Computed values

Formula	System	Functional	Remark	Arrhenius activation energy of molecular desorption at 250 °C [eV]	log10 k_des (k_des in s⁻¹) for desorption of the intact molecule at 150 °C	log10 k_des (k_des in s⁻¹) for desorption of the intact molecule at 250 °C	log10 k_des (k_des in s⁻¹) for desorption of the intact molecule at 350 °C
bare rhodium(111)	bis(ethylcyclopentadienyl)ruthenium adsorbed on a full inhibitor layer of aniline (bound by aniline → C6H6N* + ½ H2; 3.0 per nm²), cell footprint 0.99 nm²	transition-state theory on rev-vdW-DF2//r2SCAN+rVV10	not checked against measurements; crowded by its periodic images; its electronic state is in doubt; r2SCAN+rVV10's magnetism here may be an artefact; with estimated vibrations	0.95	6.9	9.1	10.5
bare amorphous Al2O3	bis(ethylcyclopentadienyl)ruthenium adsorbed on a full inhibitor layer of aniline (bound by aniline → C6H6N* + H*; 2.7 per nm²), 1.11 nm² cell	transition-state theory on ωB97M-V//r2SCAN+rVV10	not checked against measurements; one patch of a glass that a learned potential made; with estimated vibrations	1.44	1.0	4.3	6.6